With WC, we obtain for ZrTaCo4 [F-43m] a net magnetic moment μ of 0.21 μB per atom.
Calculations on L21 NdCu2In(110) (d_slab = 4.7 Å) with LDA+U yield a net magnetic moment μ of 0.82 μB per atom.
Calculations on the (101) surface of Co2TlSe2 [I4/mmm] (3.6 Å film) with DFT-LDA (remark: doubtful) yield a net magnetic moment μ of 0.00 μB per atom.
Calculations on Nb2VSe4 [C2/m, monoclinic] with r2SCAN meta-GGA (remark: not the ground state) yield a net magnetic moment μ of 0.32 μB per atom.